| compound | space group | theory | heat of formation [eV per atom] |
|---|---|---|---|
| MoIr3Ni2 | #12 | HSE06 | -0.01 |